First-principles data

orthorhombic BaGa2Mg5 in Immm, neutral point defect Va_Mg (9-fold site), 32-atom supercell by vdW-DF-cx => near-Fermi-level density of states (DOS, window half-width ≈ 0.4 eV) 0.438 states/eV per atom
hexagonal ScTe in P63/mmc, point defect Sb_Sc, sublattice concentration 1/16 by r2SCAN meta-GGA => near-Fermi-level density of states (DOS, window half-width ≈ 0.4 eV) 0.670 states/eV per atom